When Re replacing Al in α-aluminum oxide (charge +2, spin 1, about C1 symmetry, nucleus: Al with 6 O at 1.81 to 2.05 Å, 2.9 Å from the atom with the most spin) is calculated with DD-PBE0 on HSE06 geometries, the quadrupole coupling eQVzz/h of ²⁷Al is -3.70 MHz and the net spin on the atom (in its Voronoi cell) is 0.003 electrons.
When S on N's site next to Ti on Al's site in wurtzite AlN in P63mc (charge +1, spin 1/2, about Cs symmetry, nucleus: Al with 3 N at 1.85 to 1.86 Å and 1 S at 2.21 Å, 3.79 Å from the atom with the most spin, mean of 2 alike) is calculated with HSE, the quadrupole coupling eQVzz/h of ²⁷Al is 11.9 MHz, the field-gradient asymmetry η is 0.24, the net spin on the atom (in its Voronoi cell) is 0.006 electrons, the net s spin on the atom (in its PAW sphere) is 0.001 electrons and the net p spin on the atom (in its PAW sphere) is 0.003 electrons.